First-principles data

According to r2SCAN, the Mn_Al–Ti_Al defect pair in Al (#225) (separated by 2.89 Å in a supercell with 108 lattice sites, nominal site-to-site distance 2.82 Å, 4 host atoms adjacent to both, local moments oppositely aligned) has a closest Ti-Al contact of 2.78 Å and an offset Δr(Ti) from the lattice site of 0.02 Å.